Calculated properties

At the r²SCAN+rVV10 level, P-62m Pd2Si(11-21) on P42/mnm SnO2(101) (remark: this method failed a lab check: work of separation) shows a work of separation W_sep of 2.08 J m⁻².